With hybrid DFT (HSE06), we obtain for Al2STe2 (No. 44) (cell parameters taken from Ga2STe2) a calculated energy band gap of 3.25 eV.
Calculations on the Y-Pd-Ag compound YPd4Ag (No. 216) with GAM yield an electronic density of states near the Fermi level (within about 0.2 eV) of 0.838 states/eV per atom.
Calculations on the Nb-Mo-Co-Ru compound Nb6Mo4CoRu (No. 139) with DFT (r2SCAN) yield an electronic density of states near the Fermi level (within about 0.4 eV) of 0.673 states/eV per atom, a spin polarization around the Fermi energy of 10.07 %, an ω_max(Γ) of the simulation cell of 256.5 cm⁻¹, a highest spin moment of any atom of 1.663 μB and an alloy formation enthalpy from the P4/mmm parent compounds Nb3Mo2Co and Nb3Mo2Ru of -21.88 meV per atom.
With SevenNet-0 (machine-learned potential), we obtain for the lanthanum zirconium zinc antimonide LaZrZn2Sb2 (No. 164) (remark: without LO-TO splitting) a highest phonon wavenumber at q = 0 (without LO–TO splitting) of 184 cm⁻¹.